DFT results

formula  symmetry  system  method  remark  average of the two in-plane principal stresses (tension taken as positive) [GPa]
InGa3B4O12  R32  -2.4% (0001) biaxial strain, out-of-plane dimension fixed  PBE  -  -13.85
Ge5Si3  P3m1  +3% (0001) biaxial strain, out-of-plane dimension fixed  PBE  -  4.712
Pb2NbTiO6  P4/mmm  +2.4% biaxial strain in the (110) plane  LDA  -  6.705
Si2CN4  Aea2  ε_biax = +2.4% in the (001) plane  PBEsol  -  9.463
HgSiN2  P3m1  ε_biax = -2.4% in the (11-20) plane  PBE  -  -6.424
SnGe3Si2N8  Pm  ε_biax = -1.6% in the (001) plane  PBEsol  -  -4.865
4H-Ge  P63/mmc  +2% (0001) biaxial strain, out-of-plane dimension fixed  PBEsol  -  3.100
Ge3Si3N8  R3  ε_biax = +1% in the (10-10) plane  PBEsol  -  4.426
YbSi  Cmcm  ε_biax = +2% in the (100) plane  PBE  -  2.145
MgYAuPb  F-43m  ε_biax = +2% in the (001) plane  PBE  -  1.546
Ba3HfTi2O9  P4mm  -3.6% biaxial strain in the (001) plane  PBE  -  -5.250
γ-Co2SiO4  -  +3% (001) biaxial strain, out-of-plane dimension fixed  PBE  doubtful  11.29